Computed values

amorphous mixed oxide of indium, gallium and zinc in the atomic proportions 2:2:1, In atom (bonded to 6 O; 2.70 Å from the defect) at interstitial H (charge +1; as a hydroxyl; nearest metals In at 2.5 Å, In at 2.7 Å, In at 2.7 Å, In at 2.7 Å and Zn at 2.7 Å)
functional: LAK on r2SCAN geometries
remark: such values missed their lab check, which had only other elements; a learned potential made the glass; includes a lasting rearrangement of the glass
quadrupole coupling C_Q of ¹¹⁵In: -153 MHz

alpha-quartz SiO₂ (P3₂21), V_O–Mg_Si pair, defect charge -1, electron spin 1/2, point symmetry ~C1
functional: DD-PBE0 on HSE06 geometries
net spin on all the Mg atoms: 0.09 electrons
net spin on all the O atoms: 0.24 electrons
net spin on all the Si atoms: 0.68 electrons